DFT results

[DFT-PBEsol] rutile MgF2 (P42/mnm), -0.5% biaxial strain in the (001) plane: energy relative to the unstrained cell = 0.505 meV/atom, mean in-plane stress, positive in tension = -0.958 GPa
[rVV10] Cr3O12W (Pm): calculated band gap = 1.14 eV
[r2SCAN+D3(BJ)] F4PbSr (P4/nmm): calculated smallest direct gap = 4.702 eV
[DFT-PBE] HfNbC2 (P4/mmm), +1.6% biaxial strain in the (100) plane: lattice constant c = 4.626 Å, density = 10.11 g/cm³, mean distance to the nearest neighbour = 2.291 Å, shortest distance from C to its first shell of neighbours = 2.291 Å, longest distance from C to its first shell of neighbours = 2.313 Å, strain normal to the (100) plane = -0.818 %